DFT results

Cu2SeO6 (P-1) was studied in r2SCAN+U, where its computed smallest direct band-gap energy E<sub>g</sub>,dir equals 0.72 eV.

Within r2SCAN, the (111) surface of monoclinic BiTiOsO<sub>6</sub> (P2<sub>1</sub>) (remark: may be polar) is found to have a specific surface energy of 0.96 J/m2.

Within r2SCAN, the (101) surface of Nb6WBi (I4/mmm) is found to have a specific surface energy of 1.84 J/m2.

orthorhombic GeV<sub>2</sub>O<sub>5</sub> (Fddd) was studied in r2SCAN+U, where its mass density equals 4.42 g/cm3.

trigonal Ta<sub>27</sub>Os<sub>16</sub>C<sub>26</sub> (P-3) (NM calculation) was studied in r2SCAN, where its mass density equals 16.52 g/cm3, its E<sub>coh</sub> equals 8.34 eV/atom and its DOS(E<sub>F</sub>) equals 0.407 per eV per atom.

Within r2SCAN, tetragonal Ti<sub>2</sub>O (P4<sub>2</sub>/mnm) is found to have a computed energy gap of 0.00 eV.

Within r2SCAN, rhombohedral BiInO<sub>3</sub> (R3c) is found to have a mass density of 8.52 g/cm3, a decomposition energy (negative if stable) of 31 meV/atom and an E<sub>coh</sub> of 4.18 eV/atom.

Within r2SCAN, LiHf2O3(BO3) (P21/c) is found to have a volume of 10.5 Å3/atom.

Within r2SCAN, CaNb2S6 (Pbcn) is found to have a net magnetic moment μ of 0.00 μB/atom.

orthorhombic GeTcO<sub>4</sub> (Cmmm) was studied in r2SCAN, where its bulk modulus B<sub>0</sub> equals 248 GPa.

tetragonal Cr<sub>4</sub>NbW<sub>2</sub>O<sub>14</sub> (P4<sub>2</sub>nm) was studied in r2SCAN+U, where its maximum local moment m<sub>max</sub> equals 2.48 μB, its μ_0M_s equals 0.00 T and its energy advantage of parallel spin alignment over the best alternative arrangement equals -5 meV per magnetic atom.

Within r2SCAN+rVV10, HfTiSe3 (P21/m) is found to have a volume of 21.8 Å3/atom.